Calculated properties

Task: estimate the HSE06 on r²SCAN geometries result for an O atom (bonded to 1 Ga and 3 Zn at 1.97 to 2.05 Å) in a-In–Ga–Zn–O with cation ratio In:Ga:Zn = 1:3:6 (pristine structure from quench run 4) (remark: such values missed their lab check; a learned potential made the glass).
Answer: ¹⁷O quadrupolar coupling constant C_Q 1.54 MHz

Task: estimate the transition-state theory on ωB97M-V//r²SCAN+rVV10 result for the reaction [C4H10O3Si]H* + Ru(EtCp)2 → [C4H10O3Si]Ru(EtCp)* + EtCpH (Ru(EtCp)2 = bis(ethylcyclopentadienyl)ruthenium) at a full inhibitor layer of butyltrihydroxysilane (bound by Si(nBu)(OH)3 → SiC4H11O3* + H*; 2.8 per nm²), less one molecule per cell, on SiOCH, modeled as methylated amorphous SiO$_2$ with 2.8 Si-CH$_3$ and 1.4 OH per nm² (supercell area 1.45 nm², p$_{gas}$ = 10 Pa) (remark: not checked against measurements; one patch of a glass that a learned potential made; the separated products may be too high; the slab may have a lower form; with estimated vibrations).
Answer: E$_A$ (Arrhenius) for volatile product desorption at 250 °C 1.11 eV and log10[k$_{des}$(product) (s⁻¹)] at 250 °C 8.6

Task: estimate the PBEsol ΔSCF on r²SCAN+rVV10 geometries result for a B atom (in BCl2; bonded to 2 Cl, and to 2 Ru of the surface) of reacted BCl3 (split into BCl2 (on Ru) and Cl (on Al and Ru)) on bare RuAl(110) (coverage 1.00 per nm²) (remark: its lab check passed, but had no case like this; other products may be lower).
Answer: B 1s core-level binding energy relative to E$_F$ (calibrated against one experimental peak) 190.84 eV

Q: What does HISS give for interstitial H near the interface of SiO2 on 4H-SiC(1-100) (2.3 Å into the amorphous SiO2 from interface 1, bonded to 1 O at charge +1, bonded to 1 O at charge -1, Fermi level at the VBM of 4H-SiC, against H2 molecules) (remark: one site in one model; its depth differs with its charge; not checked against measurements)?
A: The formation energy of the defect with charge q = +1 is -1.30 eV.

Task: estimate the B2GP-PLYP-D3(BJ)//ωB97X-D3(BJ) result for the gas-phase ion-pair formation e⁻ + InMeBr2 → InBr2⁻ + CH3⁺ + e⁻ (remark: not checked against measurements).
Answer: thermochemical onset at 0 K 8.97 eV

Task: estimate the RPBE//rev-vdW-DF2 result for additional H adatom on Rh(211) already carrying 15.0 H atoms/nm² (periodic surface cell of 1.07 square nanometres) (remark: the same calculation in rev-vdW-DF2 missed its lab check on clean surfaces).
Answer: formation energy relative to H$_2$(g) -0.19 eV and change in adsorbate binding energy from the clean surface (positive = weakened, negative = strengthened) 0.24 eV

Q: What does LAK on r²SCAN geometries give for an O atom (bonded to 3 In and 1 Ga; 3.76 Å from the defect) at an O vacancy (charge 0; the missing O was bonded to 2 In and 1 Ga; nearest metals Ga at 1.5 Å, In at 1.8 Å, In at 2.4 Å, Zn at 3.2 Å and Zn at 3.2 Å) in a-InGaZnO$_4$ obtained at a quenching rate of 3 K ps⁻¹ (remark: such values missed their lab check; a learned potential made the glass)?
A: The ¹⁷O quadrupolar coupling constant C_Q is -2.40 MHz.

Task: estimate the rev-vdW-DF2 result for HCl on Si-terminated tetragonal MoSi$_2$(112) with 7.3 preadsorbed Si atoms/nm² (periodic surface cell of 1.24 square nanometres) (remark: the search may have missed a lower arrangement of the layer).
Answer: chlorine–hydrogen bond length in the adsorbate 1.37 Å

Task: estimate the B2GP-PLYP-D3(BJ)//ωB97X-D3(BJ) result for the gas-phase dissociative ionization e⁻ + WO2(OMe)2 → WO2(OMe) + OCH3⁺ (rearranged) + 2 e⁻ (remark: not checked against measurements).
Answer: thermochemical onset at 0 K 11.91 eV

Q: What does r2SCAN meta-GGA give for an In atom (bonded to 5 O and 1 H; to 5 O without the defect; 2.24 Å from the defect) at interstitial H (charge -1; as H on metal; nearest metals In at 1.9 Å, In at 2.2 Å, In at 2.5 Å, In at 3.4 Å and In at 3.6 Å) in a-In–Ga–Zn–O with cation ratio In:Ga:Zn = 10:1:1 (remark: such values missed their lab check, which had only other elements; a learned potential made the glass; usually not the lowest form at this charge; includes a lasting rearrangement of the glass)?
A: The ¹¹⁵In quadrupolar coupling constant C_Q is 174 MHz and the η$_Q$ is 0.55.

Q: What does r2SCAN meta-GGA give for a Zn atom (bonded to 4 O; 3.44 Å from the defect) at an O vacancy (charge +2; the missing O was bonded to 1 In, 1 Ga and 1 Zn; nearest metals Zn at 2.1 Å, Ga at 2.7 Å, In at 2.9 Å, Zn at 3.4 Å and Ga at 3.5 Å) in amorphous In-Ga-Zn oxide (In:Ga:Zn = 1:2:1) (remark: not checked against measurements; a learned potential made the glass; includes a lasting rearrangement of the glass; without the cell's charged background, about 0.2 eV higher per unit of positive charge; with the core hole its sign may differ)?
A: The Zn 1s BE shift (initial state only) vs. mean Zn BE of the defect-free film is 0.09 eV and the defect-induced initial-state shift in the Zn 1s binding energy of the same atom is 0.09 eV.

Task: estimate the optB88-vdW//rev-vdW-DF2 result for HN(CH$_3$)$_2$ adsorbate on PtSi(011) with Si termination, indexed with axes b < a < c (remark: the same calculation in rev-vdW-DF2 missed its lab check on binding energies).
Answer: harmonic ΔG$_{ads}$ at 200 °C, 10 Pa -0.35 eV, harmonic ΔG$_{ads}$ at 300 °C, 10 Pa -0.10 eV and harmonic ΔG$_{ads}$ at 400 °C, 10 Pa 0.16 eV

Task: estimate the optB88-vdW//rev-vdW-DF2 result for the breakup of surface-bound SiH$_2$Br$_2$ into surface-bound SiHBr$_2$ and H fragments on (021)-oriented, Si-terminated C49 TiSi$_2$ (crystal axes chosen so that a < c < b) (remark: the same calculation in rev-vdW-DF2 missed its lab check; DFT didn't follow the whole path).
Answer: activation barrier relative to the adsorbed reactant 0.21 eV and transition-state energy relative to the gas-phase reactant -0.28 eV

Task: estimate the r²SCAN+rVV10 result for anatase-phase TiO$_2$ (I41/amd phase, no external stress) (remark: not checked against measurements).
Answer: average Ti–ligand bond length 1.945 Å, shortest Ti–X bond (X = any bonded atom) 1.929 Å, CN_eff(Ti) 6, maximum atomic displacement of Ti relative to its ideal position 0.00 Å and maximum atomic displacement of O relative to its ideal position 0.00 Å

Q: What does transition-state theory on r²SCAN+rVV10 give for bis(ethylcyclopentadienyl)ruthenium adsorbed on a full inhibitor layer of acetylacetone (enol) (bound by Hacac → C5H7O2* + ½ H2; 2.7 per nm²), less one molecule per cell, on bare (110) face of tungsten (1.48 nm² periodic slab model) (remark: not checked against measurements; with estimated vibrations)?
A: The Arrhenius activation energy for molecular desorption (250 °C) is 1.83 eV, the log10 of the frequency factor for molecular desorption in s⁻¹ at 250 °C is 18.7, the log10 of the rate coefficient for molecular desorption in s⁻¹ at 150 °C is -3.1, the log10 of the rate coefficient for molecular desorption in s⁻¹ at 250 °C is 1.1 and the log10 of the rate coefficient for molecular desorption in s⁻¹ at 350 °C is 3.9.

Q: What does rev-vdW-DF2 give for Al(CH3CH(CH2)CH3)2(dmap) adsorbed on Al-terminated θ-CuAl2(001) (dmap: 1-dimethylamino-2-propoxide) (remark: this method missed its lab check on binding energies)?
A: The harmonic ΔG$_{ads}$ at 200 °C, 10 Pa is -0.24 eV, the harmonic ΔG$_{ads}$ at 300 °C, 10 Pa is 0.07 eV and the harmonic ΔG$_{ads}$ at 400 °C, 10 Pa is 0.37 eV.

Task: estimate the CCSD(T)//ωB97X-D3(BJ) result for the gas-phase ion-pair formation e⁻ + N2H4 → NH2⁺ + NH2⁻ + e⁻ (parent molecule: hydrazine) (remark: not checked against measurements).
Answer: thermochemical onset at 0 K 13.09 eV

Task: estimate the HSE06 hybrid DFT result for a nearest-neighbor N$_\text{O}$–V$_\text{Ga}$ pair in monoclinic Ga$_2$O$_3$ (charge +3, spin 1/2, on the Ga site with 4 O at a mean 1.84 Å and the O site with 3 Ga at a mean 1.91 Å, about Cs symmetry, nucleus: N with 3 O at 1.32 to 1.33 Å, part of the defect and with the most spin).
Answer: isotropic hyperfine parameter A$_{iso}$ of ¹⁴N 124 MHz, dipolar hyperfine coupling T of ¹⁴N (A∥ = A$_{iso}$ + 2T) 31.4 MHz, ¹⁴N nuclear quadrupole coupling constant -5.31 MHz, quadrupolar asymmetry parameter η$_Q$ 0.00, Voronoi atomic spin population ρ 0.491 electrons and s contribution to the site's PAW-sphere spin magnetisation 0.043 electrons

Q: What does r²SCAN on r²SCAN+rVV10 geometries give for an unsupported 6-cation-layer (100) slab cleaved from ferroelectric o-Hf$_{0.5}$Zr$_{0.5}$O$_2$ (Pca21) (c-axis polarization, alternating hafnium and zirconium planes, H$_2$O uptake of 2 per 26 Å² per side) (remark: not checked against measurements; sensitive to the arrangement of H)?
A: The vacuum level difference between the polar faces (positive minus negative) is 0.08 eV.

Q: What does ωB97M-V//ωB97X-D3(BJ) give for gaseous SnMeF2 (name: difluoro(methyl)tin)?
A: The energy of the relaxed cation relative to the cation at the neutral geometry is -1.03 eV and the negative-ion energy change on relaxing from the neutral's geometry is -0.50 eV.

Task: estimate the transition-state theory on rev-vdW-DF2//r²SCAN+rVV10 result for the reaction N-H* + MoO2Cl2 → N-MoO2Cl* + HCl on TiN(111) with NH adsorbed at full coverage in the would-be N positions of the next layer (supercell area 0.93 nm², p$_{gas}$ = 10 Pa) (remark: this method missed its lab check on sticking probabilities; crowded by its periodic images; the adsorbed molecule is an ion).
Answer: log10 of the site-normalised net rate (s⁻¹) at 150 °C, parallel reactions not considered -3.3, log10 of the site-normalised net rate (s⁻¹) at 250 °C, parallel reactions not considered -2.9, log10 of the site-normalised net rate (s⁻¹) at 350 °C, parallel reactions not considered -2.5 and log10 of the site-normalised net rate (s⁻¹) at 450 °C, parallel reactions not considered -2.2

Task: estimate the r²SCAN-D4//ωB97X-D3(BJ) result for Cl atom elimination from WFCl upon gas-phase electron capture to leave the WF⁻ anion (remark: not checked against measurements; a ground state's spin is unsure).
Answer: thermochemical onset at 0 K 3.50 eV

Task: estimate the PBEsol ΔSCF on HSE06 geometries result for a Zn atom (bonded to 1 H at 1.80 Å and 3 O at 1.90 to 2.15 Å; bonded to the added H; 0.1 Å into the amorphous InGaZn4O7 from the interface) at an O vacancy with added 2 H (charge +2; 0.1 Å into the amorphous Al2O3 from the interface) in a stack of Al$_2$O$_3$ on InGaZn$_4$O$_7$ (both amorphous) (remark: atoms' shifts narrowly missed their lab check; one small model of the interface; includes a wider rearrangement of the stack; atoms move off their sites).
Answer: Zn 2p chemical shift from the average binding energy in the bulk-like region of the amorphous InGaZn$_4$O$_7$ in the absence of the defect 1.00 eV, Zn 2p core-level shift in the initial-state approximation, relative to the average for atoms inside the amorphous InGaZn$_4$O$_7$ in the absence of the defect 1.21 eV and core-hole relaxation contribution to the Zn 2p chemical shift vs. the defect-free a-InGaZn$_4$O$_7$ interior average -0.21 eV

Q: What does HSE06 hybrid DFT give for interstitial O near the interfaces of the Si(001)/SiO$_2$/HfO$_2$ stack (0.6 Å deep in the Si from interface 1, upper Si(001) surface facing SiO$_2$, bonds to 2 Si at charge 0 vs. 2 Si at charge -2) (remark: one site in one model)?
A: The M$_{tot}$ (spin) for charge state -1 is 1 μ_B, the nearest-neighbour distance of the O atom (O–Si), q = -1 is 1.649 Å, the partial charge of the oxygen atom from intrinsic atomic orbitals, charge state -1 is -0.90 e and the highest Hirshfeld atomic spin density, on Si, q = -1 is 0.45 μ_B.

Task: estimate the harmonic transition-state theory on RPBE//rev-vdW-DF2 result for the reaction CH3C(CH3)CHC(CH3)CH3* → Hdmpd* + H* on Ru(10-11) (Hdmpd: 2,4-dimethyl-1,3-pentadiene).
Answer: log10 k$_{fwd}$ (s⁻¹) at 200 °C 13.0, log10 k$_{fwd}$ (s⁻¹) at 300 °C 13.1, log10 k$_{fwd}$ (s⁻¹) at 400 °C 13.1 and log10 of the reverse reaction rate per site in s⁻¹ at unit coverages and 300 °C 4.2

Task: estimate the optB88-vdW//rev-vdW-DF2 result for MoO2F2 adsorbed on Mo(111) (remark: the same calculation in rev-vdW-DF2 missed its lab check).
Answer: energy of adsorption (negative = exothermic) -5.46 eV and ΔE$_{form}$ (ref. Mo(s), HF(g), H$_2$O(g), H$_2$(g)) -6.24 eV

Task: estimate the DD-r²SCAN result for a nearest-neighbor Pt$_\text{Si}$–H$_\text{i}$ pair in Si-I (total spin moment of 0 μB in the +1 charge state and 1 μB in the 0 charge state).
Answer: donor level (+1/0) above E$_v$ 0.30 eV and donor level (+1/0) below E$_c$ 0.85 eV

Task: estimate the HISS + one-dimensional multiphonon theory with HSE06 coupling result for a nearest-neighbor F$_\text{i}$–H$_\text{i}$ pair in monoclinic HfO$_2$ (net magnetization 1 μB (q = -1), 0 μB (q = -2), metastable geometry for q = -1) (remark: one charge is never the lowest (negative U); the pair isn't bound at some charges; depends on where the coupling is taken; such values missed their lab check badly, and real capture can be far faster).
Answer: direct NMP electron capture cross section, 300 K, charge state -1 4.8e-20 cm²

Q: What does ωB97M-V/C-PCM//B3LYP-D4 give for Ge-N scission by OH⁻ at an oxidized Ge nitride surface (aqueous, cluster model Ge(OH)$_3$-NH$_2$) (associative pathway, 3 additional explicit waters, etchant concentration 1 mol/L) (remark: this method missed its lab check)?
A: The ΔG‡(25 °C, largest rise from reactants or any earlier minimum) is 24.8 kJ/mol and the log10 of the reaction rate per bond in 1/s from the Eyring equation at 25 °C with 1 M etchant is 8.4.

Q: What does scalar-relativistic MP2 give for the isolated neutral Ar–Re diatomic system (lowest-energy state found, separate α and β spatial orbitals) (remark: unlike r2SCAN's)?
A: The N↑ − N↓ at 0.9 Å separation is 1 and the N↑ − N↓ at 1.8 Å separation is 5.

Q: What does r2SCAN meta-GGA give for pristine Cu-terminated (100) surface of C2/m CuAl (cut with its top layer 0.14 Å above the next (Al) layer, primitive surface cell, cell with β = 125°)?
A: The Δd$_{12}$ is -5.2 %.

Task: estimate the r2SCAN meta-GGA result for V$_\text{La}$ in rhombohedral perovskite AlLaO$_3$ (charge state -3) (remark: such values missed their lab check, which had only other elements).
Answer: initial-state Al 2p core-level shift (CLS) in binding energy vs. pristine bulk, mean over 5 atoms 3.2 Å from the defect centre -0.30 eV